DFT results

| formula | symmetry | system | theory | remark | result | observed |
|---|---|---|---|---|---|---|
| ZnS | - | (10-10) film, about 10 Å thick, with Te for the outermost S | HSE06@PBE | - | computed VBM–CBM gap 1.61 eV | - |
| tetragonal BaSrZrTiO$_{6}$(100) | I$\bar{4}$, No. 82 | d$_{slab}$ = 5.7 Å | PBEsol | - | electron affinity (EA) 1.35 eV | - |
| Ni2AuSn | Cmcm | (001) surface, 8.6 Å film | PBE | - | work function Φ 4.80 eV | - |
| monoclinic ordered Sn$_{0.05}$Ge$_{0.05}$Si$_{0.9}$ | Cm, No. 8 | - | GFN1-xTB (tight binding) | doubtful: the gap is so narrow that the bands may be inverted | harmonic mean of the directional hole effective masses 0.273 m₀ | - |
| tetragonal Ti$_{3}$Hf$_{2}$C$_{2}$N$_{3}$ | I4/mmm, No. 139 | - | MACE-MPA-0 (machine-learned potential) | - | E$_{f}$ -1.43 eV per atom | - |
| Y4InN5 | Immm | (010) surface, 9.7 Å film | PBEsol | - | surface formation energy 1.05 J m⁻² | - |
| monoclinic ordered In$_{0.8}$Ga$_{0.2}$Te(100) | C2/m, No. 12 | d$_{slab}$ = 18.6 Å | PBEsol | - | DOS near E$_{F}$ (about ±0.2 eV) 0.423 states/eV per atom | - |
| rhombohedral ordered Hf$_{0.5}$Zr$_{0.5}$C | R$\bar{3}$m, No. 166 | neutral vacancy on the Hf sublattice, 28 atoms per supercell, pure elements as reference | PBE | - | defect formation enthalpy ΔH$_{f}$ 9.18 eV | - |
| orthorhombic TiIrO$_{4}$(100) | Cmmm, No. 65 | d$_{slab}$ = 9.6 Å | PBEsol | - | DOS near E$_{F}$ (about ±0.2 eV) 0.619 states/eV per atom | - |
| PdTa$_{2}$S$_{3}$Te$_{3}$ | - | sheet | PBE | - | DOS near E$_{F}$ (about ±0.4 eV) 0.254 states/eV per atom | - |
| monoclinic HfTaSe$_{2}$Te$_{2}$ | Pm, No. 6 | sheet, 2-layer | LDA | - | DOS near E$_{F}$ (about ±0.2 eV) 0.503 states/eV per atom | - |
| tetragonal Li$_{2}$PtH$_{4}$ | I4/mmm, No. 139 | neutral vacancy on the Li sublattice, calculated in a cell of 28 atoms | PBE | doubtful: the moment doesn't fit the electron count, so bands are partly filled on this k-mesh | cell spin magnetic moment 0.874 μ_B; largest single-site spin moment (m$_{max}$) 0.141 μ_B | - |
| YScAlN3 | P3m1 | - | PET-OMAD-S+D3(BJ) (machine-learned potential) | - | E$_{f}$ -1.77 eV per atom | - |
| Mg2HgZn2Te5 | R3m | - | PBE | - | V/N 32.9 A^3/atom | - |
| GaBi | - | (110) film, about 13 Å thick, with P for the outermost Bi | PBE | - | computed VBM–CBM gap 0.00 eV | - |
| orthorhombic PtNiSi$_{2}$(100) | Pmn2$_{1}$, No. 31 | d$_{slab}$ = 3.5 Å | PBEsol | - | DOS near E$_{F}$ (about ±0.2 eV) 0.725 states/eV per atom | - |
| alpha-CsReO4 | I41/amd | - | HSE06@PBE | - | computed VBM–CBM gap 5.94 eV | - |
| trigonal ordered InP$_{0.75}$Sb$_{0.25}$ | P3m1, No. 156 | neutral vacancy on the In sublattice (site 3 of 4), calculated in a cell of 32 atoms | PBE+D3 | doubtful: the moment doesn't fit the electron count, so bands are partly filled on this k-mesh | cell spin magnetic moment 1.179 μ_B; largest single-site spin moment (m$_{max}$) 0.245 μ_B | - |
| monoclinic Rh$_{3}$IrO$_{8}$ | C2/m, No. 12 | neutral vacancy on the O sublattice (site 3 of 3), calculated in a cell of 24 atoms | PBE | - | mean outward relaxation of the nearest neighbours around the defect -0.024 Å; displacement d$_{max}$ of the most displaced host atom 0.053 Å | - |
| ScHfCo2 | Fm-3m | - | BLYP | - | computed VBM–CBM gap 0.00 eV | - |
| ZrWC$_{2}$ | - | (11-20) film, slab thickness of about 9 Å, indexed in the ordered cell, W atoms nearest the surface replaced with V | PBE | - | net spin moment 0.07 μB per atom | - |
| rhombohedral Al$_{5}$PAs$_{3}$Sb | R3m, No. 160 | - | PET-MAD-S 1.6+D3(BJ) (machine-learned potential) | without LO-TO splitting | maximum zone-center phonon frequency (no LO-TO splitting) 433 cm-1 | - |
| alpha-stannous sulfide(010) | - | d$_{slab}$ = 4.0 Å | PBE | - | VBM depth below vacuum 5.10 eV | SnS (Pnma): ionisation energy 4.71 eV (single crystal, 300 K, XPS) |
| wurtzite gallium monophosphide | P6$_{3}$mc, No. 186 | - | PBE | doubtful: it includes the strain energy of another functional's geometry | E$_{f}$ -0.39 eV per atom | GaP (zincblende, F-43m): formation enthalpy -100.4 kJ/mol (298.15 K) |
| tetragonal PtPdSi(100) | I$\bar{4}$m2, No. 119 | d$_{slab}$ = 6.1 Å | PBEsol | doubtful | DOS near E$_{F}$ (about ±0.2 eV) 0.229 states/eV per atom | - |
| MoSSe | P-3m1 | sheet, 5 layers | vdW-DF-cx | doubtful | electron affinity (EA) 4.50 eV | - |
| zirconium(IV) oxide | - | (100) film, roughly 7 angstroms thick | PBEsol | - | VBM depth below vacuum 5.89 eV | - |
| 4H-carborundum | - | B on the C site (site 2 of 2), substitution level 1/16 | PBEsol | - | energy of substitution 2.07 eV | - |
| WMo6 | C2/m | - | PET-OMat-S (machine-learned potential) | - | E$_{f}$ 0.00 eV per atom | - |
| trigonal InGaAlAs$_{3}$ | P3m1, No. 156 | neutral antisite Al on the As sublattice (next to 3 Al and 1 Ga), 24 atoms per supercell, pure elements as reference | rSCAN | doubtful: it includes the strain energy of another functional's geometry | defect formation enthalpy ΔH$_{f}$ 3.11 eV | - |
| hexagonal TaWS$_{4}$ | P$\bar{6}$m2, No. 187 | Al on the W site, substitution level 1/4 | rev-vdW-DF2 | - | DOS near E$_{F}$ (about ±0.4 eV) 0.518 states/eV per atom | - |
| ZnSiPAs | - | (11-20) film, thickness ≈ 8 Å, indices referred to the ordered cell | optB86b-vdW | - | electron affinity (EA) 4.95 eV | - |